1. amorphous In-Ga oxide (In:Ga = 2:1), O atom (bonded to 2 In and 1 Ga; 3.68 Å from the defect) at interstitial H (charge +1; as a hydroxyl; nearest metals In at 2.4 Å, In at 2.4 Å, In at 3.0 Å, Ga at 3.1 Å and Ga at 3.1 Å): r2SCAN (remark: not checked against measurements; a learned potential made the glass; without the cell's charged background, about 0.2 eV higher per unit of positive charge; with the core hole its sign may differ) initial-state ΔBE(O 1s) vs. the O mean in the defect-free film 0.59 eV, initial-state O 1s core-level shift (CLS) from the same atom's binding energy in the pristine structure 0.16 eV
2. a-In–Ga–Zn–O with cation ratio In:Ga:Zn = 3:2:1, O atom (bonded to 2 In and 2 Ga; 2.76 Å from the defect) at an O vacancy holding two H (charge 0; as two H on metals; the missing O was bonded to 2 In and 2 Ga; nearest metals Ga at 1.6 Å, Ga at 1.9 Å, In at 2.9 Å, In at 3.4 Å and In at 3.5 Å): r2SCAN (remark: not checked against measurements; a learned potential made the glass; includes a lasting rearrangement of the glass; with the core hole its sign may differ) initial-state ΔBE(O 1s) vs. the O mean in the defect-free film 0.57 eV, initial-state O 1s core-level shift (CLS) from the same atom's binding energy in the pristine structure 0.22 eV
3. amorphous InGaO_x (In/Ga = 1/1), O atom (bonded to 3 In and 1 Ga; 2.87 Å from the defect) at interstitial H (charge -1; as a hydroxyl; nearest metals In at 2.5 Å, In at 2.5 Å, In at 2.6 Å, In at 2.8 Å and Ga at 3.0 Å): r2SCAN (remark: not checked against measurements; a learned potential made the glass; metals trap two of the electrons, and in HSE06 such forms are almost never as stable as charge +1; includes a lasting rearrangement of the glass; without the cell's charged background, about 0.2 eV higher per unit of positive charge; with the core hole its sign may differ) initial-state ΔBE(O 1s) vs. the O mean in the defect-free film -0.07 eV, initial-state O 1s core-level shift (CLS) from the same atom's binding energy in the pristine structure 0.28 eV
4. amorphous GaZnO_x (Ga/Zn = 1/1), O atom (bonded to 1 Ga and 2 Zn; 3.45 Å from the defect) at an O vacancy (charge 0; the missing O was bonded to 2 Ga and 1 Zn; nearest metals Ga at 1.7 Å, Zn at 1.9 Å, Ga at 2.9 Å, Ga at 3.0 Å and Ga at 3.6 Å): r2SCAN (remark: not checked against measurements; a learned potential made the glass; includes a lasting rearrangement of the glass; with the core hole its sign may differ) initial-state ΔBE(O 1s) vs. the O mean in the defect-free film -0.15 eV, initial-state O 1s core-level shift (CLS) from the same atom's binding energy in the pristine structure 0.14 eV
5. amorphous In-Ga oxide (In:Ga = 1:2), O atom (bonded to 1 In and 2 Ga; 3.85 Å from the defect) at interstitial H (charge -1; as a hydroxyl; nearest metals Ga at 2.4 Å, In at 2.6 Å, Ga at 2.7 Å, Ga at 2.8 Å and Ga at 3.1 Å): r2SCAN (remark: not checked against measurements; a learned potential made the glass; metals trap two of the electrons, and in HSE06 such forms are almost never as stable as charge +1; includes a lasting rearrangement of the glass; without the cell's charged background, about 0.2 eV higher per unit of positive charge; with the core hole its sign may differ) initial-state ΔBE(O 1s) vs. the O mean in the defect-free film 0.04 eV, initial-state O 1s core-level shift (CLS) from the same atom's binding energy in the pristine structure 0.36 eV
6. amorphous GaZnO_x (Ga/Zn = 5/1), O atom (bonded to 3 Ga; 2.38 Å from the defect) at an O vacancy (charge +2; the missing O was bonded to 3 Ga; nearest metals Ga at 1.9 Å, Ga at 2.6 Å, Ga at 2.8 Å, Ga at 3.0 Å and Ga at 3.0 Å): r2SCAN (remark: not checked against measurements; a learned potential made the glass; includes a lasting rearrangement of the glass; without the cell's charged background, about 0.2 eV higher per unit of positive charge; with the core hole its sign may differ) initial-state ΔBE(O 1s) vs. the O mean in the defect-free film 0.03 eV, initial-state O 1s core-level shift (CLS) from the same atom's binding energy in the pristine structure 0.52 eV
7. a-In–Ga–Zn–O with cation ratio In:Ga:Zn = 1:1:2, O atom (bonded to 1 Ga and 2 Zn; 3.22 Å from the defect) at an O vacancy (charge +2; the missing O was bonded to 1 Ga and 3 Zn; nearest metals Zn at 2.1 Å, Zn at 2.3 Å, Ga at 2.9 Å, Zn at 2.9 Å and Zn at 3.4 Å): r2SCAN (remark: not checked against measurements; a learned potential made the glass; without the cell's charged background, about 0.2 eV higher per unit of positive charge; with the core hole its sign may differ) initial-state ΔBE(O 1s) vs. the O mean in the defect-free film -0.08 eV, initial-state O 1s core-level shift (CLS) from the same atom's binding energy in the pristine structure 0.21 eV
8. InGaZnO₄ (amorphous, quench rate = 3 K/ps), O atom (bonded to 3 Ga; to 2 Ga and 1 Zn without the defect; 1.46 Å from the defect) at an O vacancy (charge +2; the missing O was bonded to 3 Ga; nearest metals Ga at 1.6 Å, Ga at 2.1 Å, Ga at 2.7 Å, Ga at 2.7 Å and In at 3.2 Å): r2SCAN (remark: not checked against measurements; a learned potential made the glass; includes a lasting rearrangement of the glass; without the cell's charged background, about 0.2 eV higher per unit of positive charge; with the core hole its sign may differ) initial-state ΔBE(O 1s) vs. the O mean in the defect-free film 0.53 eV, initial-state O 1s core-level shift (CLS) from the same atom's binding energy in the pristine structure 0.29 eV
9. a-In–Ga–Zn–O with cation ratio In:Ga:Zn = 2:1:3, O atom (bonded to 2 In and 2 Zn; 2.54 Å from the defect) at two interstitial H from a split H2 (charge 0; as one H on metal and a hydroxyl; the metals nearest to either H are Zn at 1.7 Å, Zn at 1.8 Å, Zn at 2.2 Å, In at 2.6 Å and In at 2.8 Å): r2SCAN (remark: not checked against measurements; a learned potential made the glass; with the core hole its sign may differ) initial-state ΔBE(O 1s) vs. the O mean in the defect-free film 0.30 eV, initial-state O 1s core-level shift (CLS) from the same atom's binding energy in the pristine structure 0.04 eV
10. a-In–Ga–Zn–O with cation ratio In:Ga:Zn = 1:3:2, O atom (bonded to 1 Ga and 2 Zn; 3.31 Å from the defect) at interstitial H (charge +1; as a hydroxyl; nearest metals Ga at 2.3 Å, Zn at 2.4 Å, Zn at 2.4 Å, Ga at 2.7 Å and Zn at 2.7 Å): r2SCAN (remark: not checked against measurements; a learned potential made the glass; without the cell's charged background, about 0.2 eV higher per unit of positive charge; with the core hole its sign may differ) initial-state ΔBE(O 1s) vs. the O mean in the defect-free film -0.07 eV, initial-state O 1s core-level shift (CLS) from the same atom's binding energy in the pristine structure 0.07 eV
11. a-In–Ga–Zn–O with cation ratio In:Ga:Zn = 4:2:3, O atom (neighbours In at 2.04 Å (which has 5 O), In at 2.07 Å (5 O), In at 2.13 Å (5 O); 3.8 Å from the defect) at an O vacancy with one H 2.2 Å away (charge -1; as H on metal; the missing O was bonded to 1 In, 1 Ga and 2 Zn; the metals nearest to the vacant site are Zn at 1.4 Å, Ga at 1.5 Å, Zn at 2.0 Å, In at 2.4 Å and Zn at 3.4 Å): r2SCAN (remark: not checked against measurements; a learned potential made the glass; it may ionize in a larger cell; metals trap two of the electrons, and in HSE06 such forms are almost never as stable as charge +1; without the cell's charged background, about 0.2 eV higher per unit of positive charge; with the core hole its sign may differ) initial-state ΔBE(O 1s) vs. the O mean in the defect-free film -0.16 eV, initial-state O 1s core-level shift (CLS) from the same atom's binding energy in the pristine structure -0.49 eV
12. amorphous InZnO_x (In/Zn = 5/1), O atom (neighbours Zn at 2.11 Å (which has 5 O), Zn at 2.16 Å (4 O), In at 2.17 Å (5 O), In at 2.18 Å (3 O); 2.62 Å from the defect) at an O vacancy (charge 0; the missing O was bonded to 2 In and 1 Zn; nearest metals In at 1.2 Å, In at 2.1 Å, Zn at 2.2 Å, Zn at 3.1 Å and In at 3.4 Å): r2SCAN (remark: not checked against measurements; a learned potential made the glass; with the core hole its sign may differ) initial-state ΔBE(O 1s) vs. the O mean in the defect-free film 0.09 eV, initial-state O 1s core-level shift (CLS) from the same atom's binding energy in the pristine structure 0.41 eV
13. a-In–Ga–Zn–O with cation ratio In:Ga:Zn = 10:1:1, O atom (bonded to 3 In and 1 Zn; 3.10 Å from the defect) at an O vacancy with one H 2.7 Å away (charge -1; as H on metal; the missing O was bonded to 3 In; the metals nearest to the vacant site are Ga at 1.6 Å, In at 2.1 Å, In at 2.1 Å, In at 2.2 Å and In at 3.9 Å): r2SCAN (remark: not checked against measurements; a learned potential made the glass; it may ionize in a larger cell; metals trap two of the electrons, and in HSE06 such forms are almost never as stable as charge +1; without the cell's charged background, about 0.2 eV higher per unit of positive charge; with the core hole its sign may differ) initial-state ΔBE(O 1s) vs. the O mean in the defect-free film -0.22 eV, initial-state O 1s core-level shift (CLS) from the same atom's binding energy in the pristine structure -0.01 eV
14. a-In–Ga–Zn–O with cation ratio In:Ga:Zn = 1:2:1, O atom (bonded to 1 In and 2 Ga; 3.49 Å from the defect) at an O vacancy (charge 0; the missing O was bonded to 1 In, 1 Ga and 1 Zn; nearest metals Ga at 1.7 Å, Zn at 1.7 Å, In at 2.9 Å, Ga at 3.1 Å and Ga at 3.2 Å): r2SCAN (remark: not checked against measurements; a learned potential made the glass; includes a lasting rearrangement of the glass; with the core hole its sign may differ) initial-state ΔBE(O 1s) vs. the O mean in the defect-free film 0.26 eV, initial-state O 1s core-level shift (CLS) from the same atom's binding energy in the pristine structure -0.02 eV
15. a-In–Ga–Zn–O with cation ratio In:Ga:Zn = 1:4:1, O atom (bonded to 3 Ga; 3.76 Å from the defect) at an O vacancy holding two H (charge 0; as two H on metals; the missing O was bonded to 1 In, 1 Ga and 2 Zn; nearest metals Zn at 1.9 Å, Zn at 2.0 Å, In at 2.2 Å, Ga at 2.3 Å and Ga at 3.6 Å): r2SCAN (remark: not checked against measurements; a learned potential made the glass; includes a lasting rearrangement of the glass; with the core hole its sign may differ) initial-state ΔBE(O 1s) vs. the O mean in the defect-free film 0.44 eV, initial-state O 1s core-level shift (CLS) from the same atom's binding energy in the pristine structure 0.10 eV
16. amorphous InGaO_x (In/Ga = 1/5), O atom (bonded to 3 Ga; 3.28 Å from the defect) at interstitial H (charge -1; as a hydroxyl; nearest metals Ga at 2.2 Å, Ga at 2.3 Å, In at 2.7 Å, Ga at 3.3 Å and Ga at 3.6 Å): r2SCAN (remark: not checked against measurements; a learned potential made the glass; the structure isn't a minimum in HSE06; it may ionize in a larger cell; metals trap two of the electrons, and in HSE06 such forms are almost never as stable as charge +1; without the cell's charged background, about 0.2 eV higher per unit of positive charge; with the core hole its sign may differ) initial-state ΔBE(O 1s) vs. the O mean in the defect-free film 0.15 eV, initial-state O 1s core-level shift (CLS) from the same atom's binding energy in the pristine structure 0.16 eV